Computed values

Calculations on an O vacancy near the interface of nitrided SiO2 on 4H-SiC(11-20) (0.6 Å into the amorphous SiO2 from interface 1, at a site bonded to 2 Si) with HSE06 hybrid DFT (remark: one site in one model; this method missed its lab check; includes rebonding) yield a mass-weighted displacement ΔQ between the charge states (+2/0) of 6.8 amu^½ Å.

Calculations on a P substitutional on O in rutile O$_{2}$Sn [P4$_{2}$/mnm, tetragonal] (N↑ − N↓ equivalent to 1 μB at q = +4 and 0 μB at q = +3) with DD-r2SCAN (remark: it has rearranged away from the named sites; one charge is never the lowest (negative U); the same atoms are lower as another defect; an unsure charge correction) yield a mass-weighted displacement ΔQ between the charge states (+4/+3) of 1.87 amu^½ Å and a largest displacement of an atom between the charge states (+4/+3) of 0.11 Å.

With r2SCAN meta-GGA, we obtain for Mg on In's site next to a vacancy of O in bixbyite In2O3 [Ia-3] (on the In site with 6 O neighbours at a mean 2.19 Å, net spin 1 μB at charge +2 and 0 μB at charge +1, in a metastable form at charge +1) (remark: one charge would lose its carrier to a band; depends on the cell's size) a mass-weighted displacement ΔQ between the charge states (+2/+1) of 0.94 amu^½ Å and a largest displacement of an atom between the charge states (+2/+1) of 0.06 Å.

Calculations on a N substitutional on O in anatase O$_{2}$Ti (N↑ − N↓ equivalent to 0 μB at q = +5 and 1 μB at q = +4) with HSE06 hybrid DFT (remark: it has rearranged away from the named sites; one charge is never the lowest (negative U)) yield a mass-weighted displacement ΔQ between the charge states (+5/+4) of 2.70 amu^½ Å and a largest displacement of an atom between the charge states (+5/+4) of 0.28 Å.

With HISS, we obtain for Si on C's site next to a vacancy of C in 4H-SiC [P63mc] (on the quasi-cubic site of C and the quasi-cubic site of C, net spin 1 μB at charge -1 and 0 μB at charge -2) (remark: the same atoms are lower as another defect; it has rearranged away from the named sites) a mass-weighted displacement ΔQ between the charge states (-1/-2) of 6.92 amu^½ Å and a largest displacement of an atom between the charge states (-1/-2) of 1.18 Å.

Calculations on a Li substitutional on Al in α-Al$_{2}$O$_{3}$ [R$\bar{3}$c, rhombohedral] (N↑ − N↓ equivalent to 2 μB at q = +2 and 1 μB at q = +1) with r2SCAN meta-GGA (remark: the spin is unsure; one charge would lose its carrier to a band) yield a mass-weighted displacement ΔQ between the charge states (+2/+1) of 0.85 amu^½ Å and a largest displacement of an atom between the charge states (+2/+1) of 0.09 Å.

With r2SCAN meta-GGA, we obtain for a Si substitutional on Al neighboring a missing Al atom in AlN (N↑ − N↓ equivalent to 3 μB at q = +1 and 2 μB at q = 0) (remark: the spin is unsure) a mass-weighted displacement ΔQ between the charge states (+1/0) of 0.80 amu^½ Å and a largest displacement of an atom between the charge states (+1/0) of 0.06 Å.

Calculations on a C substitutional neighboring a C substitutional in Ge (N↑ − N↓ equivalent to 0 μB at q = 0 and 1 μB at q = -1) with HSE06 hybrid DFT (remark: the pair isn't bound at some charges) yield a mass-weighted displacement ΔQ between the charge states (0/-1) of 9.18 amu^½ Å and a largest displacement of an atom between the charge states (0/-1) of 0.98 Å.

Calculations on Ge on Ga's site next to a vacancy of N in wurtzite GaN [P63mc] (net spin 0 μB at charge +2 and 1 μB at charge +1, in a metastable form at charge +1) with HISS (remark: the pair isn't bound at some charges) yield a mass-weighted displacement ΔQ between the charge states (+2/+1) of 3.78 amu^½ Å and a largest displacement of an atom between the charge states (+2/+1) of 0.24 Å.

With HSE06 hybrid DFT, we obtain for a missing arsenic atom near the interface of Al$_{0.25}$Ga$_{0.75}$As coherently grown on GaAs(001) (in GaAs, 0.7 Å from interface 1, bonded to 4 Ga atoms) (remark: one site in one model; the defect moves or rebonds away from this site; not converged with the cell's size; this method missed its lab check; includes rebonding) a mass-weighted displacement ΔQ between the charge states (-1/-3) of 21.4 amu^½ Å.

Calculations on a N substitutional on O in ordered Hf$_{0.5}$Zr$_{0.5}$O$_{2}$ [Pc, monoclinic] (2Hf+2Zr-coordinated O site (mean 2.19 Å), net spin polarization 1 μB in the 0 charge state and 0 μB in the -1 charge state, 0 state taken in its metastable configuration) with HISS (remark: one charge is never the lowest (negative U)) yield a mass-weighted displacement ΔQ between the charge states (0/-1) of 3.02 amu^½ Å and a largest displacement of an atom between the charge states (0/-1) of 0.13 Å.

With HSE06 hybrid DFT, we obtain for N on O's site next to Ta on Hf's site in monoclinic HfO2 [P21/c] (on the O site with 4 Hf neighbours at a mean 2.20 Å, net spin 1 μB at charge +1 and 0 μB at charge 0, in a metastable form at charge +1) (remark: one charge is never the lowest (negative U)) a mass-weighted displacement ΔQ between the charge states (+1/0) of 3.18 amu^½ Å and a largest displacement of an atom between the charge states (+1/0) of 0.15 Å.

With DD-r2SCAN, we obtain for Bi on Si's site next to Sb on Si's site in diamond cubic Si [Fd-3m] (net spin 0 μB at charge +2 and 1 μB at charge +1) (remark: the pair isn't bound at some charges) a mass-weighted displacement ΔQ between the charge states (+2/+1) of 1.14 amu^½ Å and a largest displacement of an atom between the charge states (+2/+1) of 0.08 Å.

With HSE06 hybrid DFT, we obtain for a Ga vacancy in the interface region of an Al$_{2}$O$_{3}$ overlayer on Ga-terminated GaAs(001) (depth 0.8 Å into GaAs from interface 1 (top cation-terminated GaAs(001)/Al$_{2}$O$_{3}$ interface), bonded to 2 As and 2 O) (remark: one site in one model; includes a wider rearrangement of the stack; not converged with the cell's size; this method missed its lab check; includes rebonding) a mass-weighted displacement ΔQ between the charge states (+1/-1) of 20.0 amu^½ Å.

Calculations on Cr on Ti's site in tetragonal SrTiO3 [I4/mcm] (net spin 1 μB at charge +1 and 2 μB at charge 0) with HSE06 hybrid DFT (remark: depends on the cell's size; may include a distortion of the host itself) yield a mass-weighted displacement ΔQ between the charge states (+1/0) of 2.97 amu^½ Å and a largest displacement of an atom between the charge states (+1/0) of 0.23 Å.

With DD-r2SCAN, we obtain for a missing Mg atom in MgO (N↑ − N↓ equivalent to 3 μB at q = +1 and 2 μB at q = 0) a mass-weighted displacement ΔQ between the charge states (+1/0) of 1.61 amu^½ Å and a largest displacement of an atom between the charge states (+1/0) of 0.15 Å.

With HSE06 hybrid DFT, we obtain for C on Hf's site near the interface of monoclinic HfO2(001) on amorphous SiO2 (site 0.4 Å inside monoclinic HfO$_{2}$, counted from interface 2, coordinated to 7 O) (remark: one site in one model; includes a wider rearrangement of the stack; its depth differs with its charge; this method missed its lab check; includes rebonding) a mass-weighted displacement ΔQ between the charge states (0/-2) of 12.2 amu^½ Å.

Calculations on C on La's site in hexagonal La2O3 [P-3m1] (net spin 2 μB at charge +3 and 1 μB at charge +2) with HSE06 hybrid DFT (remark: the same atoms are lower as another defect) yield a mass-weighted displacement ΔQ between the charge states (+3/+2) of 3.65 amu^½ Å and a largest displacement of an atom between the charge states (+3/+2) of 0.27 Å.

With DD-r2SCAN, we obtain for an As substitutional on O in OZn (N↑ − N↓ equivalent to 0 μB at q = +3 and 1 μB at q = +2) (remark: it has rearranged away from the named sites; the same atoms are lower as another defect; one charge is never the lowest (negative U)) a mass-weighted displacement ΔQ between the charge states (+3/+2) of 13.61 amu^½ Å and a largest displacement of an atom between the charge states (+3/+2) of 1.01 Å.

Calculations on interstitial O atom in the vicinity of the a-HfO$_{2}$/a-Al$_{2}$O$_{3}$ interface (in amorphous Al$_{2}$O$_{3}$, 4.9 Å away from interface 1, relaxed coordination 2 × Al + 1 × O in charge state 0 and 3 × Al in charge state -2) with HSE06 hybrid DFT (remark: one site in one model; a metastable level; the defect moves or rebonds away from this site; not converged with the cell's size; its depth differs with its charge; this method missed its lab check; includes rebonding) yield a mass-weighted displacement ΔQ between the charge states (0/-1) of 15.9 amu^½ Å.

Calculations on a Cl substitutional on P in GaP (N↑ − N↓ equivalent to 1 μB at q = +1 and 0 μB at q = 0) with HSE06 hybrid DFT (remark: one charge is never the lowest (negative U)) yield a mass-weighted displacement ΔQ between the charge states (+1/0) of 12.53 amu^½ Å and a largest displacement of an atom between the charge states (+1/0) of 0.94 Å.

Calculations on interstitial O near the interface of amorphous SiO2 on amorphous InGaZnO4 (4.7 Å into the amorphous InGaZnO4 from interface 1, bonded to 1 Ga + 1 In + 1 O at charge +2, bonded to 2 Ga + 2 In at charge -2) with HSE06 hybrid DFT (remark: one site in one model; a metastable level; its depth differs with its charge; this method missed its lab check; includes rebonding) yield a mass-weighted displacement ΔQ between the charge states (+2/+1) of 17.8 amu^½ Å.

With DD-r2SCAN, we obtain for a Fe substitutional on Zr in baddeleyite (O$_{2}$Zr) (N↑ − N↓ equivalent to 5 μB at q = -1 and 4 μB at q = -2) a mass-weighted displacement ΔQ between the charge states (-1/-2) of 1.55 amu^½ Å and a largest displacement of an atom between the charge states (-1/-2) of 0.17 Å.

With HISS, we obtain for a missing Ga atom neighboring a H interstitial in monoclinic Ga$_{2}$O$_{3}$ (gallium site having 4 oxygen neighbours, mean distance 1.84 Å, excess of spin-up over spin-down worth 1 μB at charge -1 and 0 μB at charge -2, charge -2 relaxed to a metastable form) a mass-weighted displacement ΔQ between the charge states (-1/-2) of 2.52 amu^½ Å and a largest displacement of an atom between the charge states (-1/-2) of 0.18 Å.

Calculations on an O substitutional on N neighboring a missing N atom in beta-N$_{4}$Si$_{3}$ [P6$_{3}$/m, hexagonal] (3-fold Si-coordinated N site (mean distance 1.73 Å) and 3-fold Si-coordinated N site (mean distance 1.74 Å), total magnetic moment 0 μB for q = 0 and 1 μB for q = -1, metastable configuration for q = 0) with HSE06 hybrid DFT yield a mass-weighted displacement ΔQ between the charge states (0/-1) of 2.98 amu^½ Å and a largest displacement of an atom between the charge states (0/-1) of 0.47 Å.

With HSE06 hybrid DFT, we obtain for interstitial O near the interface of Al2O3 on Al0.25Ga0.75N(0001) (0.5 Å into the Al0.25Ga0.75N from interface 1, the Ga face, (0001), of Al0.25Ga0.75N against Al2O3, bonded to 1 Al + 3 Ga at charge +2, bonded to 1 Al + 2 Ga at charge -2) (remark: one site in one model; includes a wider rearrangement of the stack; the defect moves or rebonds away from this site; its depth differs with its charge; this method missed its lab check; includes rebonding) a mass-weighted displacement ΔQ between the charge states (0/-2) of 14.7 amu^½ Å.

With DD-r2SCAN, we obtain for a Se substitutional on As neighboring a missing As atom in AsGa (N↑ − N↓ equivalent to 0 μB at q = 0 and 1 μB at q = -1) (remark: one charge is never the lowest (negative U); the same atoms are lower as another defect; it has rearranged away from the named sites) a mass-weighted displacement ΔQ between the charge states (0/-1) of 17.82 amu^½ Å and a largest displacement of an atom between the charge states (0/-1) of 1.82 Å.

With DD-r2SCAN, we obtain for a Ti substitutional on Zn in cubic SZn (N↑ − N↓ equivalent to 1 μB at q = +1 and 2 μB at q = 0) a mass-weighted displacement ΔQ between the charge states (+1/0) of 1.69 amu^½ Å and a largest displacement of an atom between the charge states (+1/0) of 0.09 Å.

With HSE06 hybrid DFT, we obtain for interstitial O near the SiO$_{2}$/Si(111) interface (depth 2.9 Å in amorphous SiO$_{2}$ measured from interface 1, bonds to 1 O and 1 Si in the 0 charge state and to 2 Si in the -2 state) (remark: one site in one model; one charge is only metastable; includes a wider rearrangement of the stack; this method missed its lab check; includes rebonding) a mass-weighted displacement ΔQ between the charge states (-1/-2) of 17.3 amu^½ Å.

Calculations on N on O's site near the interface of amorphous HfO2 on amorphous InGaZn4O7 (1.7 Å into the amorphous HfO2 from interface 2, at a site bonded to 3 Hf) with HSE06 hybrid DFT (remark: one site in one model; a metastable level; includes a wider rearrangement of the stack; not converged with the cell's size; its depth differs with its charge; this method missed its lab check; includes rebonding) yield a mass-weighted displacement ΔQ between the charge states (+2/+1) of 23.8 amu^½ Å.

Calculations on V_O near the Si$_{4}$O$_{5}$N$_{2}$/Si(001) interface (within a-Si$_{4}$O$_{5}$N$_{2}$, 4.8 Å beyond interface 2, first shell of 2 Si) with HSE06 hybrid DFT (remark: one site in one model; one charge is only metastable; its rebonding leaves an atom further out short of a bond; not converged with the cell's size; this method missed its lab check; includes rebonding) yield a mass-weighted displacement ΔQ between the charge states (+2/0) of 17.8 amu^½ Å.

Calculations on interstitial Cl atom in the vicinity of the a-Al$_{2}$O$_{3}$/a-InGa$_{3}$Zn$_{2}$O$_{8}$ interface (1.3 Å into the amorphous InGa$_{3}$Zn$_{2}$O$_{8}$ layer from interface #2, charge-+1 geometry bonded to 1 Ga + 1 In + 1 Zn, charge--1 geometry bonded to 1 Ga + 1 Zn) with HSE06 hybrid DFT (remark: one site in one model; includes a wider rearrangement of the stack; involves a charge at which the stack's own anions bond to each other; the defect moves or rebonds away from this site; not converged with the cell's size; this method missed its lab check; includes rebonding) yield a mass-weighted displacement ΔQ between the charge states (+1/-1) of 25.3 amu^½ Å.